First-principles data

Within r2SCAN+rVV10//rev-vdW-DF2, the reaction cyclo[CCCHCHCH]* → CCHCHCHC* on Al/Cu-terminated θ-CuAl2(101) (remark: not checked against measurements) is found to have a ΔE_rxn (species adsorbed separately) of 0.74 eV. the reaction TaCp2(NH)* → TaCp2* + NH* on N-terminated ε-TaN(10-11) was studied in rev-vdW-DF2, where its Ta-N bond length in the transition state (breaking bond) equals 3.05 Å, its magnitude of the imaginary frequency at the transition state in the rigid-slab approximation equals 172 cm^-1, its net adsorbate charge at the transition state from Bader analysis equals -1.05 e and its zero-point vibrational energy correction to the forward reaction barrier equals -0.03 eV. Within r²SCAN, Br on Sb's site in Al8SbAs7 (F-43m) (an ordered alloy) is found to have a distance between Br and its nearest neighbor Al in the 0 charge state of 2.62 Å and an off-center distance of the Br dopant, charge state 0 of 0.11 Å. A Cu(La) center in A-type lanthanum(III) oxide (charge state 0) was studied in r²SCAN (remark: such values missed their lab check, which had only other elements), where its initial-state ΔE_B(La 3d) w.r.t. perfect crystal (avg. of 2 atoms at r = 3.6 Å from defect center, lower-valued of 2 site types at this r) equals -0.03 eV, its mean La 3d BE shift vs. defect-free bulk in the initial-state approximation (2 atoms 3.6 Å from the defect centre, higher-valued of 2 groups at this distance) equals 0.04 eV, its La 3d E_B(defective) − E_B(pristine) in the initial-state picture for an atom 3.7 Å from the defect centre equals 0.14 eV, its La 3d E_B(defective) − E_B(pristine) in the initial-state picture for an atom 5.8 Å from the defect centre equals -0.33 eV and its La 3d E_B(defective) − E_B(pristine) in the initial-state picture for an atom 5.9 Å from the defect centre equals -0.35 eV. Within r2SCAN+rVV10, the ligand transfer F* + Si(CH3)4 → CH3* + SiF(CH3)3, which hands CH3 to a top Zr atom (originally bonded to 6 F) on amorphous-phase ZrF4 (cell area 1.39 nm²) (remark: one site of one small amorphous model) is found to have a ZPVE correction to the activation barrier from the adsorbed state of -0.02 eV, a difference in zero-point vibrational energy between the transition state and the separated reactants of -0.01 eV, a ΔZPE_ads (before reaction) of 0 eV and a change in zero-point energy from the separated reactants to the separated products of -0.06 eV. an As dangling bond with mixed Al/Ga/In back bonds (one of each) near the As-terminated In0.5Ga0.5As(001)/Al2O3 interface (1.0 Å into the In0.5Ga0.5As from interface 2, the lower As-terminated (001) face of In0.5Ga0.5As against Al2O3, total charge 0, reaction: As-H → bare As + H on a nearby anion) was studied in HISS (remark: one path at one site in one model; may include a change elsewhere in the stack; more than one step, with one saddle converged; not checked against measurements), where its E_a,fwd equals 1.06 eV and its back-reaction barrier, E_b,rev equals 0.70 eV. Within LAK on r2SCAN geometries, a Ga atom (bonded to 5 O; to 4 O without the defect; 2.59 Å from the defect) at an O vacancy with one H 2.6 Å away (charge -1; as H on metal; the missing O was bonded to 1 In, 1 Ga and 1 Zn; the metals nearest to the vacant site are In at 1.5 Å, Ga at 1.6 Å, Ga at 2.6 Å, Ga at 3.5 Å and Ga at 3.6 Å) in InGaZnO4 (amorphous) (remark: such values missed their lab check; a learned potential made the glass; the structure isn't a minimum in HSE06; metals trap two of the electrons, and in HSE06 such forms are almost never as stable as charge +1) is found to have a ⁷¹Ga NMR quadrupolar coupling parameter C_Q of 30.5 MHz. Within harmonic transition-state theory on r2SCAN+rVV10//rev-vdW-DF2, the reaction RuCl2(CO)3* → RuCl2(CO)2* + CO* on Ru/Si-terminated CsCl-type RuSi(110) precovered with 16.5 Ru per nm² (A = 0.97 nm²) (remark: the same calculation in rev-vdW-DF2 missed its lab check on clean surfaces' barriers; the program warned about an electronic state; an adsorbed state may be short-lived; it may split as it lands; the surface itself rearranges; may be too fast, as any rise to the separated fragments isn't counted) is found to have a log10(k_f/s⁻¹) at 200 °C of 9.0, a log10(k_f/s⁻¹) at 300 °C of 9.6 and a log10(k_f/s⁻¹) at 400 °C of 10.1.